First-principles data

We ran GGA-PBE on MgPb2TeO6 (Fm-3m) (+0.5% biaxial strain in the (001) plane) and found that its E_strained − E_unstrained is 0.332 meV per atom and its direction-averaged in-plane stress σ_ip (positive for tension) is 1.020 GPa. We ran PET-OMat-S (machine-learned potential) on N3 Ti2 Zr1 (Immm) (under biaxial strain of +1% in the (010) plane, other dimensions fixed) and found that its E_strained − E_unstrained is 3.723 meV per atom and its direction-averaged in-plane stress σ_ip (positive for tension) is 5.521 GPa. When beta-AlNi ((111) biaxial strain, ε = +3%) is calculated with EAM (force field), the E_strained − E_unstrained is 21.18 meV per atom and the direction-averaged in-plane stress σ_ip (positive for tension) is 9.423 GPa. We ran MACE-MPA-0+D3(BJ) (machine-learned potential) on Al1 Ga1 O3 (R3c) (ε_[0001] = +0.5%, uniaxial) and found that its E_strained − E_unstrained is 0.224 meV per atom and its longitudinal stress in uniaxial tension (+) or compression (−) is 1.567 GPa. We ran PET-OMat-S (machine-learned potential) on W3MoO12 (I4mm) (-1.5% biaxial strain in the (100) plane) and found that its E_strained − E_unstrained is 10.18 meV per atom and its direction-averaged in-plane stress σ_ip (positive for tension) is -8.021 GPa. When calcite-type ScBO3 (R-3c) ((11-20) biaxial strain, ε = -1%) is calculated with GGA-PBE, the E_strained − E_unstrained is 1.959 meV per atom and the direction-averaged in-plane stress σ_ip (positive for tension) is -2.931 GPa. We ran GGA-PBEsol on Ga1 Li1 S2 (P2_1) (+3.6% [100] uniaxial strain, lateral dimensions fixed) (remark: doubtful) and found that its E_strained − E_unstrained is 5.135 meV per atom. We ran GGA-PBEsol on Ga2Al2SnO8 (C2/m) (+1% biaxial strain in the (001) plane) and found that its E_strained − E_unstrained is 1.922 meV per atom and its direction-averaged in-plane stress σ_ip (positive for tension) is 3.109 GPa. We ran GGA-PBE on a nanosheet of Hf1 Se4 Zr1 (both in-plane lattice constants changed by +1.6%) and found that its E_strained − E_unstrained is 4.770 meV per atom and its mean in-plane 2D stress (positive = tensile) is 1.196 N/m. We ran PET-MAD-S 1.6 (machine-learned potential) on Mo1 W3 (R-3m) ((11-20) biaxial strain, ε = +3.6%) and found that its E_strained − E_unstrained is 48.74 meV per atom and its direction-averaged in-plane stress σ_ip (positive for tension) is 13.01 GPa. When Mo1 S3 Se1 W1 (P3m1) ((0001) biaxial strain, ε = -3%) is calculated with SevenNet-l3i5+D3(BJ) (machine-learned potential), the E_strained − E_unstrained is 26.96 meV per atom and the direction-averaged in-plane stress σ_ip (positive for tension) is -8.439 GPa. When Al2 Co1 Ru1 (P4/mmm) (ε_[110] = -1%, uniaxial) is calculated with PET-OMat-S (machine-learned potential), the E_strained − E_unstrained is 0.978 meV per atom and the longitudinal stress in uniaxial tension (+) or compression (−) is -2.512 GPa.